{"compound": "clean Cu(100)", "system": "ordered monolayer of the thiol C18H38S (R-SH → RS* + ½ H2, R = octadecyl), 3.94 molecules per nm², 1 per cell", "method": "rev-vdW-DF2", "remark": "not checked against measurements; without the metal adatoms that real thiolates bind", "ΔE_rxn per molecule (vs uncoated surface + gas, negative if favourable) [eV]": -2.91, "reaction energy per unit area relative to the uncoated surface and gas-phase molecules (negative = favorable) [eV/nm²]": -11.5}